First-principles data

We ran r2SCAN+U on Cs2Cu3PdF12 in R-3m, no. 166 and found that its magnetic moment is 0.0 μB per atom.
When La2CrSbO7 in Imma is calculated with r2SCAN+U, the magnetic moment is 0.3 μB per atom.
When Sc2ZrF11 in Ibam, no. 72 is calculated with r2SCAN, the magnetic moment is 0.1 μB per atom.
When Ac3MnGa2O9 in C2/m is calculated with r2SCAN+U, the magnetic moment is 0.3 μB per atom.
We ran r2SCAN on V2RuGe in Ama2, no. 40 and found that its magnetic moment is 0.0 μB per atom.
When Cs2KF4 in I4/mmm, no. 139 is calculated with r2SCAN, the magnetic moment is 0.1 μB per atom.
When RbKNpO4 in I4mm, no. 107 is calculated with r2SCAN, the magnetic moment is 0.0 μB per atom.
We ran r2SCAN on Rb2RhCl2F4 in I4/mmm and found that its magnetic moment is 0.1 μB per atom.
When RaFeTeO6 in P312, no. 149 is calculated with r2SCAN+U, the magnetic moment is 0.4 μB per atom.
We ran r2SCAN on Ce2OsRhAs2O2 in P-4m2, no. 115 and found that its magnetic moment is 0.0 μB per atom.
We ran r2SCAN on Mn3Zn in P4/mmm, no. 123 and found that its magnetic moment is 0.9 μB per atom.
We ran r2SCAN on Rb5EuMo4O16 in P2/m, no. 10 and found that its magnetic moment is 0.2 μB per atom.
We ran r2SCAN on LaFe4B in P6/mmm, no. 191 and found that its magnetic moment is 1.4 μB per atom.
We ran r2SCAN on BaMn2P2 in I4/mmm, no. 139 and found that its magnetic moment is 0.0 μB per atom.
We ran r2SCAN on SrAl in Pmmn and found that its magnetic moment is 0.1 μB per atom.
When Ca3In2NpN6 in C2/m, no. 12 is calculated with r2SCAN, the magnetic moment is 0.0 μB per atom.
When Mn2Pd9In in P4/mmm, no. 123 is calculated with r2SCAN, the magnetic moment is 0.8 μB per atom.
We ran r2SCAN on V12AuAl3 in Pmmm, no. 47 and found that its magnetic moment is 0.0 μB per atom.
We ran r2SCAN+U+rVV10 on RbSrTiBr6 in Cc and found that its magnetic moment is 0.1 μB per atom.
When Rb3PbNp3Se8 in R-3m, no. 166 is calculated with r2SCAN+rVV10, the magnetic moment is 0.7 μB per atom.
We ran r2SCAN on La2Ni4PdGa3 in P-4m2, no. 115 and found that its magnetic moment is 0.1 μB per atom.
We ran r2SCAN+U+rVV10 on CsCuCo2Cl6 in C2/c, no. 15 and found that its magnetic moment is 0.0 μB per atom.
When Y5Ga3 in C2/m, no. 12 is calculated with r2SCAN, the magnetic moment is 0.1 μB per atom.
When CsPuWO6 in Imma, no. 74 is calculated with r2SCAN, the magnetic moment is 0.0 μB per atom.
We ran r2SCAN on TiMnRhSn in F-43m, no. 216 and found that its magnetic moment is 0.0 μB per atom.
We ran r2SCAN on TaCoP in P21/m and found that its magnetic moment is 0.0 μB per atom.
We ran r2SCAN+U+rVV10 on TlCdFe2I8 in P1 and found that its magnetic moment is 0.0 μB per atom.
We ran r2SCAN on ScVFe in Imma, no. 74 and found that its magnetic moment is 0.0 μB per atom.
We ran r2SCAN+U on SrMg30TiO32 in P4/mmm, no. 123 and found that its magnetic moment is 0.0 μB per atom.
When Sr2Pb2YCu3O8 in Pmna, no. 53 is calculated with r2SCAN+U, the magnetic moment is 0.0 μB per atom.
We ran r2SCAN+U on Rb4Y3PuO8 in R-3m and found that its magnetic moment is 0.3 μB per atom.
When Sr8MgIn2 in Immm, no. 71 is calculated with r2SCAN, the magnetic moment is 0.1 μB per atom.